| crystal | symmetry | system | method | result |
|---|---|---|---|---|
| K2SrCd2Te4 | C2/m | ε_biax = -2.4% in the (010) plane, all other strains zero | DFT-PBEsol | effective mass of electrons 0.18 mₑ |
| Mg6SnO8 | Fm-3m | - | DFT-PBEsol | formation energy from the elements -2.56 eV atom⁻¹ |